We ran r²SCAN with HSE06 band edges on substitutional lead on the zirconium site (PbZr) in t-zirconia and found that its ZPL energy for electron capture by the -1 charge state is 2.90 eV, its relaxation energy E_rel (electron capture, initial charge -1) is 0.97 eV, its average phonon energy for electron capture in charge state -1 is 62 meV, its lower limit on the Huang–Rhys factor for electron capture by a center of charge -1 is 15.7, its classical electron capture barrier ΔE_b (initial charge -1) is 0.96 eV and its PL band width W(300 K) for electron capture by the -1 state is 0.63 eV.